Simulation summary

Calculations on Cr substituting for B (CrB) in c-BN (charge -2, spin 5/2, about Td symmetry, nucleus: B with 4 N at 1.55 to 1.57 Å, 3.61 Å from the atom with the most spin, mean of 6 alike) with DD-PBE0 on HSE06 geometries yield a ¹¹B isotropic HFCC of -0.11 MHz, a ¹¹B anisotropic hyperfine constant b (A∥ = a + 2b) of 0.48 MHz, a nuclear quadrupole coupling constant of ¹¹B of -0.25 MHz and a local spin population from Voronoi analysis of 0.005 electrons.

With r2SCAN+rVV10//rev-vdW-DF2, we obtain for the reaction SiH3CH3* → CH3* + SiH3* on Co/Si-terminated CoSi(100) precovered with 3.2 Me-amd per nm² (1.56 nm² cell, Me-amd: N,N'-dimethylacetamidinate) (remark: not checked against measurements; it may split as it lands; the layer has a lower arrangement that the search missed; the slab's lower magnetic state isn't used) a surface reaction energy ΔE, each adsorbate in its own cell of -0.14 eV.

Calculations on a Ga atom (bonded to 5 O; 2.40 Å from the defect) at interstitial H (charge -1; as a hydroxyl; nearest metals Ga at 2.4 Å, In at 2.5 Å, In at 2.7 Å, In at 2.9 Å and In at 3.0 Å) in non-crystalline In-Ga oxide of metal composition In:Ga = 2:1 with LAK on r2SCAN geometries (remark: such values missed their lab check; a learned potential made the glass; the structure isn't a minimum in HSE06; it may ionize in a larger cell; metals trap two of the electrons, and in HSE06 such forms are almost never as stable as charge +1) yield a ⁷¹Ga quadrupole coupling constant (C_Q) of 13.1 MHz.

With r2SCAN+rVV10, we obtain for one Hf atom on free-standing monolayer 1H-WSe2 with a vacancy of one W and all its six Se neighbours (where it lands, in a periodic sheet of 74 atoms) an ε_HOMO relative to E_vac on the atom's side of -5.32 eV and an energy of the lowest unoccupied state referenced to the atom-side vacuum level of -5.12 eV.

Calculations on CH₃CH(CH₃)NCHCHNC(CH₃)CH₃* dissociation to CH₃CH(CH₃)NCHCHNC(CH₂)CH₃* and H* on NiSi(010) with mixed Ni/Si termination (indexed with b < a < c) with RPBE//rev-vdW-DF2 (remark: not checked against measurements; may include a sideways shift of the top layer, which this method favours) yield a surface reaction energy ΔE, each adsorbate in its own cell of -0.55 eV.

With r²SCAN, we obtain for Sb on Ge's site next to Si on Ge's site in rutile GeO2 (P42/mnm) (charge +1, C2v symmetry, atom: the defect's Si, with 6 O as neighbours) an on-site force constant along the stiffest axis (all other atoms fixed) of 36.3 eV/Å², an on-site force constant along the intermediate principal axis (all other atoms fixed) of 25.4 eV/Å² and a self-force constant along the softest principal axis with the rest of the lattice frozen of 15.5 eV/Å².

Calculations on a Cl atom (bonded to Mo, and to Pd of the surface; one of 2 alike) of intact adsorbed MoO2Cl2 on bare Pd(111) (coverage 0.95 per nm²) with r2SCAN ΔSCF on r2SCAN+rVV10 geometries (remark: its lab check passed, but had no case like this; at best metastable, as a reacted form is lower) yield a Cl 2p3/2 binding energy (referenced to the Fermi level, calibrated to one measured line) of 198.18 eV.

Calculations on one impact of a neutral 50 eV Ar atom on non-crystalline SiO₂ with 2.1 O–Si(CH3)3 and 2.1 OH per nm² (incident along the normal, aimed at a point 0.1 Å from the highest Si atom, on a line that passes 1.55 Å from H 1.8 Å above the top and 1.67 Å from H 1.9 Å above the top, slab at 0 K) with RPBE on r2SCAN geometries (remark: not checked against measurements; a longer run might end differently; one trajectory, not a mean; a learned potential made the glass) yield a net energy change of the relaxed slab plus any departed species at rest, relative to the pristine slab and the free projectile of 4.16 eV.

Calculations on rock salt Zn0.67Mg0.33O with Se on 4.17% of the anion sites (stress-free, one quasi-random Zn32Mg16O46Se2 cell) with r2SCAN+rVV10 yield a mean Zn charge state from Bader partitioning, positive for electron loss of 1.29 e, a mean Mg charge state from Bader partitioning, positive for electron loss of 1.75 e, a mean O charge state from Bader partitioning, positive for electron loss of -1.47 e and a mean Se charge state from Bader partitioning, positive for electron loss of -0.87 e.

With transition-state theory on r2SCAN+rVV10, we obtain for the reaction O-H* + O-GaEt2* → (O)2GaEt* + C2H6 (later ligand exchange; following O-H* + GaEt3 → O-GaEt2* + C2H6; the grafted Ga is bonded to one O and one OH of the surface) on hydroxylated rutile SnO₂(110) with 4.7 terminal OH and 4.7 bridging OH per nm² (1.29 nm² cell) (remark: this method missed its lab check on barriers; a lower path may exist; other bonds change too; sensitive to the slab's thickness) a log10 of the rate coefficient for crossing the barrier, in s⁻¹, at 100 °C of -2.9, a log10 of the rate coefficient for crossing the barrier, in s⁻¹, at 200 °C of 0.3, a log10 of the rate coefficient for crossing the barrier, in s⁻¹, at 300 °C of 2.3 and a log10 of the rate coefficient for crossing the barrier, in s⁻¹, at 400 °C of 3.8.

With HSE06//r2SCAN+rVV10, we obtain for initially bare hexagonal La2O3(0001), after adsorbing 3.3 HBr per nm² (1.20 nm² cell) (remark: a rebuilt layer, which a real surface needn't reach) a vacuum level offset between the modified and unmodified surfaces (modified minus unmodified), referenced to the bulk-like region of the slab of 0.83 eV.

With RPBE ΔSCF on r2SCAN+rVV10 geometries, we obtain for a surface Mo atom (bonded to 10 Mo, and to Zn of the adsorbate; level with the adsorbate-free surface's top heavy atom; one of 3 alike) beside reacted ZnMe2 (split into CH3Zn (on Mo) and CH3 (on Mo)) on adsorbate-free Mo(110) (coverage 0.89 per nm²) (remark: its lab check passed, but had no case like this; other products may be lower) a Mo 3d5/2 binding energy (referenced to the Fermi level, calibrated to one measured line) of 227.62 eV and a Mo 3d5/2 core-level shift with respect to the substrate line of -0.28 eV.

Calculations on Si-O bond breaking by H₃PO₄(aq) plus H₃O⁺(aq) in SiO₂ modeled as a Si(OSiH₃)(OH)₂-OH cluster (3 further explicit waters, etchant at 1 mol/L, its parts already together, a second alternative to the lowest path found, associative path) with ωB97M-V/C-PCM//B3LYP-D4 (remark: this method missed its lab check) yield a free energy of activation ΔG_act (25 °C, max. rise from reactants or any prior minimum) of 73.2 kJ mol⁻¹.

With r2SCAN+rVV10, we obtain for MoO2Cl2 adsorbed on graphite(0001) (coverage 0.77 per nm², intact) a net QTAIM charge of the adsorbate of -0.06 e and an adsorption-induced work function change of 0.53 eV.

With r²SCAN, we obtain for InGaZnO₄ in the R3m structure with 11.1% V occupancy of the Zn positions (dopant density 1.4×10²¹ cm⁻³) (crystal with Ga and Zn in separate layers, periodic array of neutral dopants, at the undoped r2SCAN lattice, no spin-orbit coupling) (remark: not checked against measurements) a zone-folding-corrected Fermi velocity ratio vF(doped)/vF(undoped band) of 0.98, a Bloch spectral weight of the unfolded band at the Fermi level EF of 97 %, a V contribution to the band at the Fermi level of 1.6 % and a band weight on replaced host atom (undoped, at FS) of 0.8 %.

Calculations on Si substituting for Zr complexed with Si substituting for Zr (SiZr–SiZr) in monoclinic ZrO₂ (P2₁/c) (charge -1, spin 1/2, about C1 symmetry, nucleus: Zr with 7 O at 2.03 to 2.31 Å, 5.79 Å from the atom with the most spin) with DD-PBE0 on HSE06 geometries (remark: hardly checked against measurements for such a metal; this charge is never the stable one; the orbital term is left out, and may be large; the isotropic part lacks core polarization) yield an anisotropic component (A∥ − A_iso)/2 of the ⁹¹Zr hyperfine tensor of 0.59 MHz.

Calculations on Si substituting for Al complexed with Zn substituting for Al (SiAl–ZnAl) in α-Al₂O₃ (R3̄c) (charge +1, spin 1/2, about C1 symmetry, nucleus: O with 4 Al at 1.85 to 1.99 Å, 5.92 Å from the atom with the most spin) with PBEsol on HSE06 geometries yield an isotropic part of the ¹⁷O hyperfine tensor of -3.27 MHz, a ¹⁷O anisotropic HFCC A_aniso (A∥ = A_iso + 2A_aniso) of -5.20 MHz, an e²qQ/h for ¹⁷O of 2.21 MHz and a local spin population from Voronoi analysis of 0.032 electrons.

Calculations on one NH3 molecule in SiN:H (Si-rich, amorphous, H content 13 at.%, model Si₅₂N₅₆H₁₆) (at one cell's bottleneck, in a ring of 8 Si and 7 N atoms, centred 1.47 Å from the nearest atom of the undisturbed glass, closest contact H to H 1.57 Å) with r2SCAN+rVV10 (remark: the glass is a bond-switching model; for the intact gas, which may also react with the glass; one of the path's saddles is unconfirmed, so the barrier may be too low; a lower path may be missing) yield a diffusion jump length λ of 3.6 Å, a maximum net displacement of a glass atom in the jump over the barrier of 2.4 Å, an energy barrier for that single jump from its higher-energy side at coarser settings of 1.61 eV and a hopping barrier for that one jump from its deeper minimum, using coarser settings of 3.60 eV.

Calculations on Ir substituting for Mo (IrMo) in Mo₃Si (Pm3̄n) with r²SCAN (remark: not checked against measurements) yield a heat of solution of iridium (references: bulk Ir and bulk Mo) of 0.85 eV.

Calculations on a Zn atom (bonded to 4 O at 1.88 to 2.05 Å) in In-Ga-Zn oxide (amorphous, 3:1:1 metal atomic ratio) (defect-free, quenched sample 7) with LAK on r2SCAN geometries (remark: such values missed their lab check; a learned potential made the glass) yield a ⁶⁷Zn C_Q of 32.6 MHz.

With BEEF-vdW on rev-vdW-DF2 geometries, we obtain for an ordered monolayer of the thiol C6H6S (R-SH → RS* + ½ H2, R = phenyl) on clean NiAl(110) (3.46 molecules per nm², 2 per cell) (remark: not checked against measurements) a monolayer formation energy per molecule from the uncoated substrate and the vapor (negative values favorable) of -1.02 eV and a bare-surface work function Φ0 of 4.91 eV.

Calculations on the band of the antisymmetric deformation of CH3 bonded to Ru and Si (mixed with the antisymmetric deformation of CH3 bonded to Si; the higher in wavenumber of 2 such; 2 modes per cell) at the reacting site after the step SiHMe3 → SiMe3* + H* on bare Ru(0001) (1.0 nm² cell) with rev-vdW-DF2 (remark: not checked against measurements; the product may have lower forms) yield an out-of-plane IR intensity per cell of 0.4 km/mol.

Calculations on N_O defect near the interface between amorphous Al₂O₃ and the amorphous InGaZnO₄ beneath it (2.7 Å into the amorphous InGaZnO4 from interface 2, at a site bonded to 1 Ga + 2 In + 1 Zn) with HISS (remark: one site in one model; a metastable level in HSE06; a nearby site is lower; a lower state of another sort isn't counted; includes a wider rearrangement of the stack; an unsure charge correction; the same calculation in HSE06 missed its lab check) yield a thermodynamic transition level ε(+3/+2) relative to the valence band maximum of amorphous InGaZnO₄ of 1.80 eV.

With ωB97M-V/C-PCM//B3LYP-D4, we obtain for the aqueous cleavage of the Mo-O bond of MoO2(OH)-OMoO2OH (a cluster model of MoO3) by acid hydrolysis with H3O⁺ (4 further explicit waters, etchant at 1 mol/L, hydrolysis) (remark: this method missed its lab check; includes the metal's uptake of water; the metal may hold too few waters; forms with a further bridge, which can be much lower, were left out) a complexation free energy at 25 °C (reactant complex minus separated reactants) of -7.4 kJ mol⁻¹, a free energy change from the separate reactants to the Mo-O bond-breaking transition state at 25 °C of 23.9 kJ mol⁻¹ and a G_rel of the product complex (25 °C, reference: infinitely separated reactants) of 18.1 kJ mol⁻¹.